DFT results

- Ir(100) with adsorbed BF: rev-vdW-DF2 (remark: this method missed its lab check) formation energy relative to BH$_{3}$(g), HF(g) and H$_{2}$(g) -3.67 eV